{"compound": "CCCHCO adsorbed on Ru(10-11)", "method": "rev-vdW-DF2", "shortest C–Ru bond length between adsorbate and surface [angstrom]": 1.94, "shortest O–Ru bond length between adsorbate and surface [angstrom]": 2.08, "length of the longest C-C bond within the adsorbed species [angstrom]": 1.44, "d(C–H) in the adsorbate [angstrom]": 1.10, "d(C–O) in the adsorbate [angstrom]": 1.30}